Task: estimate the harmonic transition-state theory on optB88-vdW//rev-vdW-DF2 result for cleavage of Si3H8* into SiH3SiHSiH3* + H* on a CoSi2(111) slab terminated by Si and pre-covered by 3.6 CO per nm² (1.12 nm² cell) (remark: the same calculation in rev-vdW-DF2 missed its lab check on clean surfaces' barriers; any barrier to entering the layer is left out).
Answer: log10(reaction probability per collision from the gas) at 300 °C, site blocking by the layer ignored -3.9

Task: estimate the HSE06 result for Ta_Al in AlN (charge -1, spin 3/2, about Cs symmetry, nucleus: N with 3 Al at 1.82 to 1.86 Å and 1 Ta at 2.08 Å, 2.08 Å from the atom with the most spin, mean of 2 alike) (remark: sensitive to the k-mesh).
Answer: nitrogen-14 hyperfine interaction tensor eigenvalue closest to zero 0.25 MHz, ¹⁴N principal hyperfine coupling constant (middle by magnitude) 2.67 MHz, largest-magnitude principal component of the nitrogen-14 hyperfine interaction 3.75 MHz and core spin-polarisation contribution to the ¹⁴N Fermi contact term -1.12 MHz

Q: What does optB88-vdW//rev-vdW-DF2 give for Al(CH3)2Cl* dissociation to Al(CH3)2* and Cl* on the Al/Ni-terminated NiAl(110) surface at a preadsorbed CO coverage of 8.5 nm⁻² (0.94 nm² cell) (remark: the same calculation in rev-vdW-DF2 missed its lab check on clean surfaces' barriers; the saddle has no imaginary mode on a rigid slab; it binds differently on the clean surface)?
A: The TS energy shift, covered minus clean surface, gas-referenced is 0.53 eV.

Q: What does HSE06 on r2SCAN geometries give for an H atom (neighbours Zn at 1.57 Å (which has 4 O), In at 1.98 Å (5 O); nearest O at 2.42 and 2.63 Å) at interstitial H (charge -1; as H on metal; nearest metals Zn at 1.6 Å, In at 2.0 Å, In at 2.7 Å, Ga at 3.1 Å and In at 3.4 Å) in amorphous phase of In-Ga-Zn-O with 3:1:1 cation stoichiometry (remark: such values missed their lab check, which had only other elements; a learned potential made the glass; usually not the lowest form at this charge)?
A: The ²H C_Q is 0.070 MHz and the η (EFG) is 0.44.

Task: estimate the PBEsol on HSE06 geometries result for Co_Al in alpha-Al2O3 (charge -1, spin 3/2, about C3 symmetry, nucleus: Al with 6 O at 1.86 to 1.98 Å, 3.44 Å from the atom with the most spin, mean of 3 alike).
Answer: ²⁷Al quadrupolar coupling constant -4.26 MHz and atomic spin population (Voronoi partitioning) 0.002 electrons

Q: What does PBEsol on HSE06 geometries give for F_i-Si_C in 4H-SiC (P63mc, no. 186) (4H polytype, charge 0, spin 1/2, on the hexagonal site of C, about Cs symmetry, nucleus: Si with 4 C at 1.88 to 1.89 Å, 4.84 Å from the atom with the most spin) (remark: this charge is never the stable one)?
A: The atomic spin population (Voronoi partitioning) is 0.018 electrons.

Task: estimate the r²SCAN result for a Zn atom (bonded to 5 O; 3.64 Å from the defect) at interstitial H (charge +1; as a hydroxyl; nearest metals Zn at 2.6 Å, In at 2.6 Å, Ga at 2.6 Å, In at 2.7 Å and Zn at 2.8 Å) in amorphous InGaZnO4 (remark: such values missed their lab check; a learned potential made the glass; includes a lasting rearrangement of the glass).
Answer: QCC C_Q for Zn-67 -23.2 MHz and η (EFG) 0.47

Task: estimate the r²SCAN result for a Zn atom (bonded to 4 O; 2.58 Å from the defect) at an O vacancy holding two H (charge +2; as one H on metal and a hydroxyl; the missing O was bonded to 2 Ga and 1 Zn; nearest metals Ga at 1.7 Å, Zn at 2.0 Å, Ga at 2.9 Å, Zn at 3.0 Å and Ga at 3.3 Å) in Ga-Zn-O in the amorphous phase (Ga:Zn at. ratio 1:5) (remark: not checked against measurements; a learned potential made the glass; without the cell's charged background, about 0.2 eV higher per unit of positive charge; with the core hole its sign may differ).
Answer: ΔE_B(Zn 1s, initial state) with respect to the pristine-film Zn average -0.22 eV and Zn 1s binding energy shift without final-state effects, relative to the same atom in the absence of the defect 0.54 eV